Computed values

pyrite-type SnO2, (001) surface, 7.7 Å thick by RPBE (remark: doubtful: it includes the strain energy of another functional's geometry) → surface formation energy 1.19 J/m^2
tetragonal NiPd2RuGe2 in P-4m2, (001) surface, 6.5 Å thick by PET-OMat-S (machine-learned potential) → surface formation energy 1.07 J/m^2
rock-salt GaN in Fm-3m, (001) surface, 8.5 Å thick by PET-OMat-S (machine-learned potential) → surface formation energy 0.79 J/m^2
orthorhombic W2VN3 in Amm2, (010) surface, 4.3 Å thick by r²SCAN+SOC (remark: doubtful: it includes the strain energy of another functional's geometry) → surface formation energy 2.57 J/m^2